Computed values

Q: What does MACE-MPA-0 (machine-learned potential) give for HfGe7N8O4 (No. 44) (remark: without LO-TO splitting)?
A: The highest-frequency Γ mode without LO–TO splitting is 936 1/cm.

Task: estimate the HSE06 hybrid DFT result for Rb2Na2Li2SbP (No. 6).
Answer: calculated band-gap energy 1.24 eV

Q: What does rVV10 give for C31H19N3 (Cc) (-1.5% biaxial strain in the (001) plane, other dimensions held)?
A: The electron band mass is 5.79 m_0.

Task: estimate the GGA-PBEsol result for KAlSiO4 (No. 82) (-1% equibiaxial strain in (001)).
Answer: electron band mass 0.50 m_0

Q: What does optPBE-vdW give for intermetallic Ni2InBi (No. 99)?
A: The average DOS within approximately ±0.2 eV of the Fermi level is 0.499 states/eV per atom and the ⟨vF⟩ is 4.709 10⁵ m/s.

Q: What does r2SCAN meta-GGA give for BeHg3STe3 (No. 25)?
A: The V/N is 29.2 A^3/atom.

Q: What does GGA-PBEsol give for orthorhombic lanthanum tantalate (under +2.25% shear between [001] and [100])?
A: The E_strain is 2.121 meV atom⁻¹ and the τ is 2.231 GPa.

Task: estimate the GGA-PBEsol result for Hf3Ru4Zn (R-3m) (+3% biaxial strain in the (0001) plane).
Answer: V/N 16.2 A^3/atom

Task: estimate the GGA-PBEsol result for A-type gadolinia (+1.5% equibiaxial strain in (10-10), other strain components zero).
Answer: largest atomic spin magnetic moment 6.780 μ_B, E_strain 5.219 meV atom⁻¹ and half-trace of the in-plane stress tensor (compression negative) 4.311 GPa

Task: estimate the vdW-DF-cx+U+SOC result for Yb2H3Br (No. 164).
Answer: electron band mass 0.40 m_0

Experimentally, NS2 (P42nm) at ambient pressure has a = 11.25, c = 3.836 Å (single crystal, 278 K, X-ray diffraction). Experimentally, NS2 (phase not stated) at ambient pressure has a density of 2.21 g/cm³.
Q: What does r2SCAN+D3(BJ) give for NS2 (No. 102) (at 4 GPa)?
A: The cell parameter a is 10.63 Å, the unit-cell edge length c is 3.498 Å, the crystallographic density Dx is 2.625 g cm⁻³, the mean nearest-neighbour (NN) spacing is 1.668 Å, the minimum distance from N to its nearest neighbors is 1.556 Å and the largest N–ligand distance in the first coordination shell is 1.642 Å.

Task: estimate the r2SCAN meta-GGA result for the titanium cobalt nickel germanide Ti4CoNi3Ge4 (No. 121) (in the unit cell of Zr4CoNi3Ge4).
Answer: mean nearest-neighbour (NN) spacing 2.570 Å and mean bond length between the Ti site and its 9 nearest neighbours 2.765 Å

Q: What does r2SCAN meta-GGA give for intermetallic CoNi2Ag3Al6 (No. 6)?
A: The V/N is 13.8 A^3/atom.

Q: What does r2SCAN meta-GGA give for LaMg5Ga2 (Immm)?
A: The E_f is -0.30 eV atom⁻¹.

Task: estimate the LDA+U result for the copper silver nitride CuAg2N (No. 12).
Answer: V/N 12.7 A^3/atom

Task: estimate the HISS+SOC result for CaTl2Se2O8 (No. 166) (in the unit cell of SrTl2Se2O8).
Answer: electron band mass 1.19 m_0

Task: estimate the optB88-vdW result for the lanthanum nickel phosphide La2NiP (No. 62).
Answer: average DOS within approximately ±0.4 eV of the Fermi level 0.764 states/eV per atom

Q: What does GGA-PBEsol give for the tin mercury zinc sulfide SnHgZn2S4 (No. 121) (-3% equibiaxial strain in (001))?
A: The V/N is 23.0 A^3/atom.

Q: What does GGA-PBEsol give for a sheet of arsenic tritelluride?
A: The IP is 4.73 eV.

Task: estimate the r2SCAN meta-GGA result for Mn6S4SeTe (No. 8) (under uniaxial strain of +1% in the [001] direction) (remark: not the ground state).
Answer: net magnetic moment μ 2.50 Bohr magnetons per atom

Q: What does r2SCAN meta-GGA give for K2LiAg3V2O8 (P-4) (+2% biaxial strain in the (001) plane, other dimensions held)?
A: The mean nearest-neighbour (NN) spacing is 2.007 Å, the minimum distance from Ag to its nearest neighbors is 2.298 Å and the largest Ag–ligand distance in the first coordination shell is 2.374 Å.

Task: estimate the SevenNet-0 (machine-learned potential) result for CoPdPt6Ge4 (Pm) (remark: doubtful: it relaxed to a cell whose proportions differ from the given one's by over 8%).
Answer: Hill shear modulus 19.19 GPa, E_Hill 54.78 GPa, Voigt-Reuss-Hill Poisson ratio ν_VRH 0.427, polycrystalline longitudinal elastic wave velocity vl 3.240 km/s, vt (polycrystal) 1.153 km/s and Debye temperature from elastic constants 156.1 K

Q: What does HSE06 hybrid DFT give for Sc4Te3S4 (No. 12)?
A: The E_f is -1.69 eV atom⁻¹.

Task: estimate the PBEsol+SOC result for intermetallic RuCoCuAl (No. 99).
Answer: net magnetic moment μ 0.39 Bohr magnetons per atom